Computed values

Formula	Symmetry	Case	Theory	Remark	Result
gas-phase reaction RuCp2 + SiCl(OSiH3)3 → RuCpCl + Si(OSiH3)3(cyclo[CHCHCHCHCH])	-	second reactant: a molecular model of a chloride; surface modeled: silica	r2SCAN-D4//ωB97X-D3(BJ)	not checked against measurements; the saddle lies below the separated products	ΔH‡ (298 K, singlet path, vs. separated reactants) 206.3 kJ/mol
IrF$_2$ adsorbed on Si-terminated IrSi(011) (axes b < a < c)	-	-	RPBE//rev-vdW-DF2	the same calculation in rev-vdW-DF2 missed its lab check; some starts fell apart, so it may be short-lived	formation energy, ΔE$_{form}$, using solid Ir, HF gas and H$_2$ gas as references 1.03 eV
InGaZnO$_4$ in the amorphous phase	-	O atom (neighbours Ga at 1.84 Å (which has 5 O), Zn at 1.97 Å (4 O), In at 2.10 Å (4 O)), defect-free, quenched sample 6, 1 eV broadening, energy scale calibrated to ZnO's measured peak	LAK with a full core hole on r2SCAN geometries	not checked against measurements; a learned potential made the glass	O K-edge absorption intensity at the top of peak 1 of 3 (as a cross section) 0.88 Mb; cross section at the 2nd of 3 maxima in the O K-edge NEXAFS 0.78 Mb; O K-edge XAS peak height (absolute cross section, 3rd of 3 peaks) 0.47 Mb
I/C54-TiSi$_2$(111) (Si-terminated, 17.6 preadsorbed Si/nm²)	-	1.36 nm² cell	RPBE//rev-vdW-DF2	the same calculation in rev-vdW-DF2 missed its lab check on clean surfaces; the surface itself rearranges; the layer rearranges into a lower form than its reference; the layer has a lower arrangement that the search missed; the search may have missed a lower arrangement of the layer	adsorption energy E$_{ads}$ (negative = bound) -2.37 eV; change in adsorption energy relative to the clean surface (positive = weaker binding) -0.40 eV
gas-phase dissociative ionization e⁻ + BMeBr → BBr + CH3⁺ + 2 e⁻	-	-	r2SCAN-D4//ωB97X-D3(BJ)	not checked against measurements	0 K thermochemical threshold energy 13.20 eV
CH$_2$CH$_2$CH$_2$CH$_2$CH$_2$ ring adsorbed on Al/Rh-terminated RhAl(110)	-	-	optB88-vdW//rev-vdW-DF2	the same calculation in rev-vdW-DF2 missed its lab check on binding energies	free energy of adsorption with harmonic vibrational contributions at 200 °C and 10 Pa 0.53 eV; free energy of adsorption with harmonic vibrational contributions at 300 °C and 10 Pa 0.77 eV; free energy of adsorption with harmonic vibrational contributions at 400 °C and 10 Pa 1.02 eV
gaseous Nb(O)Me3⁺	-	doublet, cation of: trimethyloxoniobium	ωB97X-D3(BJ)	-	Hirshfeld charge q(Nb) 1.00 e; Hirshfeld charge q(O) -0.30 e; least positive Hirshfeld (stockholder) charge on one coordinated methyl group -0.02 e; most positive sum of stockholder (Hirshfeld) atomic charges over one methyl ligand 0.34 e; Hirshfeld ρ$_s$(Nb) 0.19; Hirshfeld ρ$_s$(O) 0.02
kotulskite (PdTe)	P6$_3$/mmc, hexagonal	r2SCAN structure	r2SCAN + SOC	-	ρ₀λ product along a (constant mean free path approximation) 14.6 ×10⁻¹⁶ Ω m²; ρ₀λ product along c (constant mean free path approximation) 8.40 ×10⁻¹⁶ Ω m²; ratio λ/⟨σ⟩ of mean free path to direction-averaged conductivity (constant λ) 11.7 ×10⁻¹⁶ Ω m²
α-Al2O3	R-3c	Fe on Al's site, net spin 4 μB at charge -1 and 3 μB at charge -2	r2SCAN meta-GGA	this method missed its lab check	(-1/-2) defect level above the top of the valence band 6.56 eV; (-1/-2) defect level below the bottom of the conduction band 0.59 eV
bare W(110)	-	reaction Hf(NEtMe)4 → C12H31HfN4* + H* (by C-H scission; Hf(NEtMe)4 = tetrakis(ethylmethylamido)hafnium) at a full inhibitor layer of butanethiol (bound by BuSH → C4H9* + S* + ½ H2; 2.7 per nm²), less one molecule per cell,, 1.48 nm² cell, gas at 10 Pa	transition-state theory on optB88-vdW//r2SCAN+rVV10	not checked against measurements; a product has no bond to the surface, and might desorb; assumes that the H is carried off; with estimated vibrations	log10 of the net rate per site in s⁻¹ at 150 °C, ignoring competing reactions 4.0; log10 of the net rate per site in s⁻¹ at 250 °C, ignoring competing reactions 2.6; log10 of the net rate per site in s⁻¹ at 350 °C, ignoring competing reactions 1.1
aqueous cleavage of the Si-N bond of Si(NH2)2F-NHSiH3 (a cluster model of silicon nitride) by water (helped by NH4⁺)	-	3 further explicit waters, etchant at 1 mol/L, associative path	PBE0-D3(BJ)/SMD//B3LYP-D4	this method missed its lab check	Gibbs free energy of the third intermediate (adduct) relative to the separated reactants at 25 °C -24.3 kJ/mol; fourth transition-state free energy with respect to infinitely separated reactants (hydrogen transfer, 25 °C) -19.9 kJ/mol; Gibbs free energy of the fourth intermediate (adduct) relative to the separated reactants at 25 °C -26.4 kJ/mol; Gibbs energy of the fifth transition state relative to the separated reactants (Si-O forms and H transfer, 25 °C) 6.4 kJ/mol; Gibbs free energy of the fifth intermediate (adduct) relative to the separated reactants at 25 °C -35.4 kJ/mol; Gibbs energy of the sixth transition state relative to the separated reactants (2 H transfers, 25 °C) -18.0 kJ/mol
CaCo$_2$Si$_2$	I4/mmm, tetragonal	(100) top surface, current along [010], single crystal with fully diffuse surfaces	r2SCAN + a Boltzmann size-effect model	not checked against measurements; its bulk resistivity comes from a calculation that missed its lab check	electrical resistivity as a 5 nm thin film at 295 K 32.1 uOhm cm; electrical resistivity as a 10 nm thin film at 295 K 23.4 uOhm cm; electrical resistivity as a 20 nm thin film at 295 K 18.6 uOhm cm
CH$_3$CH(CH$_3$)OH adsorbate on Ru(0001)	-	-	rev-vdW-DF2	this method missed its lab check on binding energies	free energy of adsorption with harmonic vibrational contributions at 200 °C and 10 Pa 0.31 eV; free energy of adsorption with harmonic vibrational contributions at 300 °C and 10 Pa 0.56 eV; free energy of adsorption with harmonic vibrational contributions at 400 °C and 10 Pa 0.80 eV
Rh(acac)(cod) adsorbed on Rh(111) precovered with 5.1 H per nm²	-	1.57 nm² cell, acac: acetylacetonate, cod: 1,5-cyclooctadiene	RPBE//rev-vdW-DF2	the same calculation in rev-vdW-DF2 missed its lab check on clean surfaces	adsorption energy E$_{ads}$ (negative = bound) 0.65 eV; change in adsorption energy relative to the clean surface (positive = weaker binding) 0.15 eV
the gas-phase dissociation CHFClI⁻ (in loosely held pieces) → CHFCl + I⁻	-	-	ωB97M-V//ωB97X-D3(BJ)	not checked against measurements	dissociation energy D_0 0.41 eV
anion-doped polar o-ZrO$_2$ with 6.25% of the anion sites occupied by N and 3.12% of the O sites vacant as charge compensation	-	stress-free, Zr32O58N4 cell, single domain, axis 1 the long one and 3 along the polarization as counted from fluorite	r2SCAN+rVV10	not checked against measurements; the polar phase is strongly distorted; a more distorted form of the stress-free polar phase is lower	e$_{33}$ -0.40 C m⁻²; e$_{31}$ -0.49 C m⁻²; e$_{32}$ -0.93 C m⁻²; e$_{15}$ 0.10 C m⁻²; e$_{24}$ 1.02 C m⁻²
TiAl$_3$	I4/mmm, tetragonal	vacancy-mediated Cu diffusion, on Al's site, paired with a vacancy of Al	RPBE on r2SCAN geometries	not checked against measurements; activation energies built on it missed their lab check	barrier to migration parallel to the (001) plane 1.19 eV; upper bound on the migration barrier for three-dimensional diffusion 1.64 eV; highest saddle-point energy for solute jumps, relative to the most stable solute–vacancy pair 1.19 eV
zinc-blende BP	F-43m	Ta on B's site	DD-RSH-CAM	a charge may not be stable	ZPL energy for electron capture by the +1 charge state 1.23 eV
OH-terminated α-cristobalite SiO$_2$(101) bearing 4.9 single Si–OH groups per square nanometer	-	Hf atom (in C2H8HfInO3; bonded to 3 O, and to 2 O of the surface) of the adsorbed product of the step Hf-O-H* + InMe3 → Hf-O-InMe2* + CH4 (earlier: HfCl4 binds at O-H and loses Cl as HCl, then H2O replaces the grafted group's Cl with OH, releasing HCl (three times)), coverage 0.61 per nm²	r2SCAN ΔSCF on r2SCAN+rVV10 geometries	its lab check passed, but had no case like this; its calibration, in a metal, may not carry over; the product may have lower forms; less sure for a transition metal in a compound	Hf 4f7/2 XPS peak position on a binding-energy scale zeroed at the adsorbate-free surface's vacuum level and calibrated with one measured line 22.48 eV
gas-phase dissociative electron attachment e⁻ + ZnCl(OPh) → Zn(OPh)⁻ + Cl	-	-	B2GP-PLYP-D3(BJ)//ωB97X-D3(BJ)	not checked against measurements	0 K thermochemical threshold energy 2.13 eV
Σ25 (430)[001] symmetric tilt grain boundary in diamond-cubic Ge	-	-	r2SCAN meta-GGA	not checked against measurements; may depend on the cell's size	interfacial energy of the grain boundary 0.546 J/m^2; GB excess volume per unit area 0.03 Å
hydroxylated m-HfO$_2$($\bar{1}$11) with terminal and bridging OH coverages of 2.3 and 2.3 nm⁻²	-	C atom (bonded to 2 H and 2 C) of intact adsorbed EtCOOH, coverage 0.76 per nm²	r2SCAN on r2SCAN+rVV10 geometries	at best metastable, as a reacted form is lower	C Bader charge (ground state) 0.04 e; Bader charge on C in the core-hole state, including the charge of the hole -1.08 e; Bader electrons gained by the adsorbate upon core-hole creation (overestimates the charge transfer) 0.11
Pt(CH3)2Cp adsorbed on Si-terminated PtSi(011) (axes b < a < c)	-	-	rev-vdW-DF2	-	closest Pt(ads)–Si(surf) contact 2.47 Å; d$_{min}$(Pt_ads-Pt_surf) 2.82 Å; closest C(ads)–Si(surf) contact 1.94 Å; d$_{max}$(Pt-C) within the adsorbate 2.21 Å; d$_{max}$(C-C) within the adsorbate 1.56 Å
CHCHCH(a) → CHCHC(a) + H(a) on the Al-terminated (100) face of RuAl	-	-	optB88-vdW//rev-vdW-DF2	the same calculation in rev-vdW-DF2 missed its lab check	activation barrier relative to the adsorbed reactant 1.63 eV
Si-terminated Mo$_3$Si(110) slab with adsorbed cyclo[CH(SiH$_3$)CHCHCHCH]	-	-	detailed balance with unit sticking on optB88-vdW//rev-vdW-DF2	the same calculation in rev-vdW-DF2 missed its lab check on binding energies	log10 of the rate constant for desorption in s⁻¹ at 200 °C -0.3; log10 of the rate constant for desorption in s⁻¹ at 300 °C 3.1; log10 of the rate constant for desorption in s⁻¹ at 400 °C 5.5
In-Zn-O in the amorphous phase (In:Zn at. ratio 2:1)	-	O atom (bonded to 1 In and 3 Zn; 3.61 Å from the defect) at interstitial H (charge -1; as a hydroxyl; nearest metals Zn at 2.5 Å, Zn at 2.6 Å, In at 2.6 Å, In at 2.6 Å and In at 2.8 Å)	LAK on r2SCAN geometries	such values missed their lab check; a learned potential made the glass; it may ionize in a larger cell; metals trap two of the electrons, and in HSE06 such forms are almost never as stable as charge +1; includes a lasting rearrangement of the glass; the sign means little, as η is near 1	electric quadrupole coupling constant C_Q of the O-17 nucleus 1.61 MHz
the gas-phase dissociative ionization e⁻ + IrBr2 → IrBr + Br⁺ + 2 e⁻	-	-	PBE0-D3(BJ)//ωB97X-D3(BJ)	not checked against measurements; includes a large, rough spin-orbit shift	0 K thermochemical threshold energy 15.24 eV
Si(110) covered by 1 ML H (one per top Si atom)	-	etch step I(g) → I (on its neighbour Si), with the surface's Si-Si parted (the first reaction of I• near the Si-Si chain bond of (*Si)(*SiH)2SiI), 1.25 nm² cell	r2SCAN+rVV10	not checked against measurements; without the halogen atom's spin-orbit coupling	E$_{ads}$ before reaction (negative = bound) -0.49 eV; ΔE from the separated reactants to the product -0.41 eV
gas-phase dissociative electron attachment e⁻ + Al(nBu)Cl2 → AlCl2⁻ + nBu	-	-	r2SCAN-D4//ωB97X-D3(BJ)	not checked against measurements	0 K thermochemical threshold energy 1.04 eV
amorphous In-Zn oxide (In:Zn = 1:3)	-	O atom (bonded to 1 In and 3 Zn; 3.24 Å from the defect) at an O vacancy (charge 0; the missing O was bonded to 1 In and 3 Zn; nearest metals Zn at 1.8 Å, Zn at 1.8 Å, Zn at 1.8 Å, In at 2.2 Å and Zn at 3.1 Å)	r2SCAN meta-GGA	not checked against measurements; a learned potential made the glass; includes a lasting rearrangement of the glass; with the core hole its sign may differ	initial-state O 1s core-level binding energy shift relative to the O average in the defect-free film 0.20 eV; O 1s binding energy shift in the initial-state approximation, relative to the same atom without the defect 0.13 eV
TiO$_2$ glass	-	reaction Ti-O + H2 → Ti-H + H-O of one molecule with one Ti-O bond, at one 2.22 Å bond picked as typical, with the attacked Ti bonded to 6 O, and the leaving O to 4 Ti at angles of 101°, 109° and 141° to the bond	r2SCAN+rVV10	not checked against measurements; a learned potential made the glass; the search is unsure in glasses with a metal; includes a lasting rearrangement of the glass	insertion energy of the intact molecule from the gas phase to a site beside the bond in the empty glass 0.20 eV
free-standing monolayer 1T-SnS2	-	-	rev-vdW-DF2	such values missed their lab check	valence band maximum vs. vacuum -6.95 eV